Simulation summary

At the r2SCAN+rVV10//rev-vdW-DF2 level, the reaction MoCl3* → MoCl2* + Cl* on Si-terminated Mo3Si(110) precovered with 17.7 Si per nm² (1.35 nm² cell) (remark: this method puts whole depositions too far uphill; the surface itself rearranges; an adsorbed state may be short-lived; the search may have missed a lower arrangement of the layer) shows an energy change of the surface reaction, each species adsorbed on its own of -0.61 eV.
At the rev-vdW-DF2 level, the reaction Ir(acac)(CO)2* + O* → Ir(acac)(CO)* + CO2* on Ir(100) (acac: acetylacetonate) (remark: this method puts whole depositions too far uphill) shows an energy change of the surface reaction, each species adsorbed on its own of 0.13 eV.
According to optB88-vdW//rev-vdW-DF2, AlH₂(ads) → AlH(ads) + H(ads) on Al-terminated NiAl(100) (remark: this method puts whole depositions too far uphill) has an energy change of the surface reaction, each species adsorbed on its own of -0.33 eV.
According to optB88-vdW//rev-vdW-DF2, the elementary step *Al(CH₃CH(CH₂)CH₃)2F → *Al(CH₃CH(CH₂)CH₃)F + *CH₃CH(CH₂)CH₃ over the Al-terminated Ni₂Al₃ (101̄1) facet (remark: this method puts whole depositions too far uphill) has an energy change of the surface reaction, each species adsorbed on its own of -0.12 eV.
According to PBE0-D3(BJ) on r2SCAN+rVV10 geometries, the reaction Sn-O + HBr → Sn-Br + H-O of one molecule with one Sn-O bond in amorphous SnO2 (at one 2.06 Å bond picked as typical, with the attacked Sn bonded to 5 O, and the leaving O to 3 Sn at angles of 119° and 131° to the bond) (remark: the same calculation in r2SCAN+rVV10 missed its lab check on reaction energies; a learned potential made the glass; other bonds change too; the search is unsure in glasses with a metal; the molecule falls apart with no barrier) has an energy change on reaction, starting from the free gas and the gas-free glass (negative when favoured) of 2.61 eV.
According to rev-vdW-DF2, adsorbed CH₂NH → adsorbed CHNH + adsorbed H on η2-CuAl(001) with Al/Cu termination, lattice axes labelled so that b < c < a (remark: not checked against measurements) has an energy change of the surface reaction, each species adsorbed on its own of 0.48 eV.
At the r2SCAN on r2SCAN+rVV10 geometries level, the reaction Ge-Se + H2S → Ge-SH + H-Se of one molecule with one Ge-Se bond in GeSe₂ in the amorphous state (mean over 3 typical bonds) (remark: the same calculation in r2SCAN+rVV10 missed its lab check on reaction energies; a learned potential made the glass; at some sites it includes a lasting rearrangement of the glass) shows an energy change on reaction, starting from the free gas and the gas-free glass (negative when favoured) of 0.82 eV.
According to optB88-vdW//rev-vdW-DF2, the surface reaction HCl(a) → Cl(a) + H(a) over Si-terminated NbSi₂(101̄2) precovered by Cl at 9.1 per nm² (1.53 nm² cell) (remark: not checked against measurements; the surface itself rearranges; the layer rearranges into a lower form than its reference; the layer rearranges into a higher form than its reference, and a lower one may exist; the layer has a lower arrangement that the search missed; the search may have missed a lower arrangement of the layer; may include a further rebuilding of the surface) has an energy change of the surface reaction, each species adsorbed on its own of -1.24 eV.
According to r2SCAN+rVV10, the reaction H2(g) + C2H5* → H* + C2H6(g) (exchange with a surface group; the molecule's H atom bonds to the surface group's C atom, and the rest of the molecule stays on the surface) at a surface Al atom on H-terminated AlN(0001) apart from the reaction site (H on three top atoms in four, a neighbouring Al bears H, 1.00 nm² cell) (remark: not checked against measurements) has an energy of the separated products relative to the separated reactants of 0.31 eV and a reaction energy at the most stable site found, from separated reactants to separated products of 0.15 eV.
At the r2SCAN on r2SCAN+rVV10 geometries level, the reaction P=O + HCl → P(Cl)-OH of one molecule with one P=O bond in phosphosilicate glass (PSG) with P:Si = 1:8 (Si₃₂P₄O₇₄ model) (at one 1.45 Å bond picked as typical, with the attacked P bonded to O at 1.45, O at 1.55, O at 1.55 and O at 1.59 Å, and the double bond's O to 1 P) (remark: the same calculation in r2SCAN+rVV10 missed its lab check on reaction energies; the glass is a bond-switching model) shows an energy change on reaction, starting from the free gas and the gas-free glass (negative when favoured) of 1.23 eV.
At the r2SCAN+rVV10//rev-vdW-DF2 level, the reaction Hf(NH)I3* → HfI3* + NH* on Hf/N-terminated HfN(100) (remark: this method puts whole depositions too far uphill) shows an energy change of the surface reaction, each species adsorbed on its own of 2.12 eV.
At the rev-vdW-DF2//r2SCAN+rVV10 level, the etch step HBr(g) → Br (on 1 Al) + H (on 1 O) (HBr splitting its H-Br bond, starting over Al and O) on hydroxylated α-Al₂O₃(11̄02) with 4.1 terminal and 4.1 bridging OH per nm² (1.22 nm² cell) (remark: not checked against measurements) shows an energy of the product state with respect to the non-interacting reactants of -1.63 eV.
According to rev-vdW-DF2, the reaction SiCl3OC(CH3)(CHC(CH3)(O))* → acac* + SiCl3* on Co/Si-terminated CoSi2(110) (acac: acetylacetonate) (remark: not checked against measurements; a lower, chelated state may have been missed) has an energy change of the surface reaction, each species adsorbed on its own of -0.58 eV.
At the HSE06-D3(BJ)//r2SCAN+rVV10 with a ωB97M-V cluster correction level, the reaction O-Zr(NEtMe)3* + H2O + H2O → O-Zr(NEtMe)2(OH)* + HNEtMe + H2O (co-reactant's ligand exchange; following O-H* + Zr(NEtMe)4 → O-Zr(NEtMe)3* + HNEtMe; the grafted Zr is bonded to one O and one OH of the surface) on OH-terminated α-cristobalite SiO₂(101) with 4.9 OH nm⁻² as single silanols (1.63 nm² cell) (remark: not checked against measurements; other bonds change too) shows a reaction energy with reactants and products at infinite separation of -1.69 eV, a reaction energy from isolated reactants to adsorbed products (before desorption) of -2.08 eV and an E_des, both gas-phase products of 0.40 eV.
At the rev-vdW-DF2 level, the reaction CoCl2* → CoCl* + Cl* on Co/Si-terminated CoSi(100) precovered with 3.4 N(CH3)2 per nm² (1.17 nm² cell) (remark: this method puts whole depositions too far uphill) shows an energy change of the surface reaction, each species adsorbed on its own of -0.65 eV.
According to RPBE//rev-vdW-DF2, Si₃H₈* → SiH₃SiH₂* + SiH₃* on Cl-precovered, Si-terminated NiSi₂(111) (8.7 Cl/nm²) (1.15 nm² cell) (remark: not checked against measurements; the surface itself rearranges; the layer rearranges into a higher form than its reference, and a lower one may exist; an adsorbed state may be short-lived) has an energy change of the surface reaction, each species adsorbed on its own of 3.18 eV.